PBEsol ΔSCF on r2SCAN+rVV10 geometries run on Ru(0001), with a quarter layer of O in hcp hollows (2×2), surface Ru atom (bonded to 9 Ru, and to F of the adsorbate; 1.2 Å below the adsorbate-free surface's top heavy atom) beside intact adsorbed CH2F2, coverage 0.99 per nm² (remark: its lab check passed, but had no case like this) finished: Ru 3d5/2 core-level binding energy relative to E_F (calibrated against one experimental peak) = 279.64 eV, Ru 3d5/2 binding energy shift relative to the substrate peak = -0.35 eV
PBEsol ΔSCF on r2SCAN+rVV10 geometries run on clean (110)-oriented RuAl surface, surface Ru atom (bonded to 6 Al and 4 Ru, and to Ru of the adsorbate; level with the adsorbate-free surface's top heavy atom) beside intact adsorbed RuCp2, adsorbate coverage of 1.00 per nm² (remark: its lab check passed, but had no case like this; partly dissociated, with a bond stretched by over 18%; its calibration, in a metal, may not carry over; at best metastable, as a reacted form is lower) finished: Ru 3d5/2 core-level binding energy relative to E_F (calibrated against one experimental peak) = 278.87 eV